monoclinic hafnium oxide (P2$_{1}$/c), Li$_{\mathrm{i}}$–Sc$_{\mathrm{Hf}}$ center, q = +1, S = 1/2, approximately C1 symmetry | r2SCAN on HSE06 geometries | total hafnium spin population -0.04 electrons | total lithium spin population 0.00 electrons | total oxygen spin population 1.05 electrons | total scandium spin population -0.01 electrons
zircon-type hafnium silicate, V$_{\mathrm{O}}$–La$_{\mathrm{Hf}}$ center, 0 charge state, S = 1/2, symmetry close to Cs | DD-PBE0 on HSE06 geometries (remark: this charge is never the stable one) | total hafnium spin population 0.05 electrons | total lanthanum spin population 0.08 electrons | total oxygen spin population 0.31 electrons | total silicon spin population 0.56 electrons
HfZrO$_{4}$ (HZO) (Pc), Rh$_{\mathrm{Hf}}$, polar orthorhombic polymorph, (001) planes occupied alternately by hafnium and zirconium, defect with net charge -2, electron spin 1/2 and symmetry close to C1 | DD-PBE0 on HSE06 geometries | total hafnium spin population 0.00 electrons | total oxygen spin population 0.17 electrons | total rhodium spin population 0.83 electrons | total zirconium spin population 0.01 electrons